Computed values

| compound | space group | case | theory | remark | result |
|---|---|---|---|---|---|
| H3PO4-promoted Si–N hydrolysis of the silicon nitride model cluster Si(NH2)(OH)2-NHSiH3 in water | - | with 3 extra explicit water molecules and 1 M etchant, via an associative route | LC-ωPBE-D3(BJ)/SMD//B3LYP-D4 | this method missed its lab check; the change with temperature is unreliable; probably overstates the barrier, as another protonated group would leave first; ωB97M-V's Si-N barriers are far below those from measured etch rates | log10(k_Eyring/s⁻¹) per bond at 80 °C with 1 mol/L etchant 5.1; log10(k_Eyring/s⁻¹) per bond at 160 °C with 1 mol/L etchant 6.7 |
| MoOCl4···SiF(OSiH3)3 reactant complex on the gas-phase pathway to MoOCl3F + SiCl(OSiH3)3 | - | singlet; second reactant: a molecular model of a fluoride; surface modeled: silica | r2SCAN-D4//ωB97X-D3(BJ) | not checked against measurements | H − H(separated reactants) at 298 K -42.8 kJ mol⁻¹ |
| Ni(CO)4 on the bare (010) surface of orthorhombic NiSi (Pnma, b the shortest lattice parameter) | - | 0.89 intact molecules per nm² | rev-vdW-DF2 | may include a relaxation of the slab itself; partly dissociated, with a bond stretched by over 18%; the thin slab distorts; the surface is metastable, as it has a lower form; at best metastable, as a reacted form is lower in r2SCAN+rVV10 | d_min(C_ads-Ni_surf) 1.84 Å |
| α-Al2O3 | - | O_i-O_i, charge -1, spin 1/2, about C1 symmetry, nucleus: O with 3 Al at 1.85 to 1.91 Å and 1 O at 1.90 Å, part of the defect and with the most spin | HSE06 | this charge is never the stable one | site-projected net spin of p character (PAW sphere) 0.417 electrons |
| Ag self-diffusion along the Σ17 (410)[001] symmetric tilt grain boundary in fcc Ag | - | - | r2SCAN | this method missed its lab check; may depend on the cell's width | E_m of the Ag self-interstitial along [1-40] 0.79 eV |
| NbN | No. 187 | aluminum diffusion by exchange with a vacancy, substitutional on the Nb site, paired with V_Nb | r2SCAN | not checked against measurements | solute–vacancy binding energy (positive = attractive) 0.70 eV |
| Si3N4 (amorphous, 4.3 NH2 + 4.3 NH per nm²) | - | surface Si atom (bonded to 4 N, and to O of the adsorbate; 1.7 Å below the adsorbate-free surface's top heavy atom) beside intact adsorbed Hf(OMe)4, surface coverage 0.86 nm⁻² | r2SCAN on r2SCAN+rVV10 geometries | one small patch, and a learned potential made the glass; the surface is metastable, as it has a lower form | ground-state QTAIM charge of Si 3.08 e; Q_Bader of Si (final state, incl. core-hole charge) 2.93 e |
| amorphous mixed oxide of indium, gallium and zinc in the atomic proportions 2:2:1 | - | In atom (with a share of the trapped electrons; neighbours O at 2.21, 2.21 and 2.26 Å; nearest metal In at 3.15 Å; 3.88 Å from the defect) at interstitial H (charge -1; as a hydroxyl; nearest metals In at 2.6 Å, In at 2.6 Å, In at 2.8 Å, Zn at 3.1 Å and In at 3.2 Å) | LAK ΔSCF on r2SCAN geometries | not checked against measurements; a learned potential made the glass; metals trap two of the electrons, and in HSE06 such forms are almost never as stable as charge +1; includes a lasting rearrangement of the glass; without the cell's charged background, about 0.2 eV higher per unit of positive charge | ΔBE(In 3d) relative to the In mean in the defect-free film -0.20 eV |
| Al(CH3)2Cl2(a) → Al(CH3)Cl2(a) + CH3(a), θ-CuAl2(001), Al termination | - | - | RPBE//rev-vdW-DF2 | this method puts whole depositions too far uphill | ΔE of reaction with adsorbates at infinite separation -0.39 eV |
| a-SiO2 with an OH site density of 4.1 sites/nm² | - | reaction CH3O3S* + H2 → MeSO3H + H* at a full inhibitor layer of methanesulfonic acid (bound by MeSO3H + OH* → CH3SO3* + H2O; 3.4 per nm²), 1.45 nm² surface unit cell, gas-phase pressure of 10 Pa | transition-state theory on r2SCAN+rVV10 | this method missed its lab check on layers' densities and losses; one patch of a glass that a learned potential made; the loss may only thin the layer; the slab has a lower form | log10 of the site-normalized net reaction rate in s⁻¹ at 150 °C, with competing channels neglected -18.4; log10 of the site-normalized net reaction rate in s⁻¹ at 250 °C, with competing channels neglected -14.4; log10 of the site-normalized net reaction rate in s⁻¹ at 350 °C, with competing channels neglected -11.8; log10 of the site-normalized net reaction rate in s⁻¹ at 450 °C, with competing channels neglected -9.9 |
| Zr2Si | I4/mcm | Zr-Si divacancy | PBEsol + transition-state theory with r2SCAN vibrations | the same calculation in r2SCAN missed its lab check on diffusion in compounds; its lowest form is 2 × Si vacancy plus Si on Zr's site; a lower path may exist | log10 of the basal-plane defect diffusion coefficient in cm²/s at 300 °C -16.1 |
| Sc + Sn system (two neutral atoms in free space) | - | lowest state identified, spin-unrestricted SCF | scalar-relativistic r2SCAN | - | net number of unpaired spins at a separation of 1.3 Å 1; net number of unpaired spins at a separation of 1.4 Å 1; net number of unpaired spins at a separation of 1.5 Å 1; net number of unpaired spins at a separation of 1.6 Å 1; net number of unpaired spins at a separation of 1.8 Å 1; net number of unpaired spins at a separation of 2 Å 1 |
| Si substituting for Co at the coincidence interface of Si-terminated CoSi2(111) with Ta-terminated WC-type TaN(0001) | - | 7:12 surface-cell coincidence at 10.9° rotation, TaN strained by -2.2% and -2.2%, one antisite atom per 0.86 nm² | PBEsol | the same calculation in r2SCAN missed its lab check; an idealized interface, with no sites tried inside the TaN; the conductor would break within itself first | antisite-induced change in W_sep per atom, Rice–Wang thermodynamic model, antisite on the CoSi2 fracture surface (negative if embrittling) -0.82 eV |
| clean molybdenum (110) surface | - | reaction SiMe3(NMe2) → C5H14NSi* + H* (by C-H scission; SiMe3(NMe2) = (dimethylamino)trimethylsilane), 1.12 nm² supercell | RPBE//r2SCAN+rVV10 | r2SCAN+rVV10 missed its lab check on barriers | activation barrier from the adsorbed state 0.59 eV; TS energy relative to separated reactants 1.13 eV |
| wurtzite AlN | - | Pt_i center | HSE06 | a lower state may be missing; not converged with the cell's size; spin-orbit coupling matters here, and is left out; less sure for a partly filled d or f shell; the host's gap may be too narrow; this method missed its lab check | E(0/2-) - E_VBM 5.21 eV; E_CBM - E(0/2-) 0.38 eV |
| the gas-phase dissociative ionization e⁻ + Se(tBu)Cl → SeCl + tBu⁺ + 2 e⁻ | - | - | PBE0-D3(BJ)//ωB97X-D3(BJ) | not checked against measurements | reaction threshold energy from thermochemistry at 0 K 9.16 eV |